DFT results

| compound | space group | case | theory | remark | highest Γ-point phonon frequency [cm⁻¹] |
|---|---|---|---|---|---|
| CaInO2Cl | C2/m | - | DFT-HSE06 | without LO-TO splitting | 592 |
| Sc2Si4O11 | P-1 | in the unit cell of Al2Si4O11 | rVV10 | without LO-TO splitting | 1066 |
| In2Te | C2/m | - | DFT-PBEsol | without LO-TO splitting | 112 |
| WZnAl2 | I-4m2 | - | PET-OMat-S (machine-learned potential) | without LO-TO splitting | 339 |
| TiMnTe4 | P-3m1 | at a pressure of 1.5 GPa | rVV10 | without LO-TO splitting | 268 |
| NaTl2TaO4 | Cm | - | DFT-HSE06 | without LO-TO splitting | 848 |
| CsInH4 | F-43m | - | DFT-PBEsol | without LO-TO splitting | 1624 |
| Li4BaAs2 | R-3m | - | DFT-PBEsol | without LO-TO splitting | 408 |